Simulation summary

Formula & Space group & Functional & Remark & Formation energy per atom [eV/atom] \\
\hline
CrRh$_{3}$ & Pmmn & DFT-LDA & doubtful: it includes the strain energy of another functional's geometry & -0.1 \\